Q: What does DFT-r2SCAN give for the neutral V$_{Al}$ defect in intermetallic Ca$_{6}$ZnAl (space group C2/m) (periodic cell with 32 atoms)?
A: The near-Fermi-level density of states (DOS, window half-width ≈ 0.4 eV) is 0.859 states/eV per atom.

Q: What does DFT-PBEsol give for the (1 0 1) surface of indium telluride InTe (space group I4/mcm) (8.1 Å thick film)?
A: The ⟨d$_{NN}$⟩ is 2.872 angstrom, the film thickness measured between the outermost atomic centers is 6.234 angstrom and the min. internuclear distance is 2.659 angstrom.

Q: What does DFT-HSE06 give for a sheet of ScInTe3 (space group Cmc21) (2 layers)?
A: The conduction band minimum below the vacuum level is 4.4 eV.

Task: estimate the DFT-PBEsol result for the niobium ruthenium boride Nb$_{2}$Ru$_{6}$B (space group Fm-3m).
Answer: bulk modulus B 297 GPa

Task: estimate the HISS result for the (1 0 0) surface of strontium aluminum bismuth oxide Sr$_{2}$AlBiO$_{6}$ (space group I4/m) (8.3 Å thick film).
Answer: calculated electronic band gap 2.3 eV

Q: What does SOGGA give for a (1 0 1)-oriented intermetallic Ta$_{3}$WMn$_{2}$ surface (space group P4/mmm) (11.7 Å thick film)?
A: The calculated electronic band gap is 0.0 eV.

Q: What does SOGGA give for the neutral Co$_{i}$ defect in barium cobalt germanide Ba$_{3}$Co$_{4}$Ge$_{4}$ (space group I-43m) (periodic cell with 33 atoms)?
A: The near-Fermi-level density of states (DOS, window half-width ≈ 0.4 eV) is 0.838 states/eV per atom.

Task: estimate the HISS result for the (1 0 1) surface of silver mercury bromide Ag$_{2}$HgBr$_{4}$ (space group I-42m) (5.4 Å thick film).
Answer: calculated electronic band gap 3.9 eV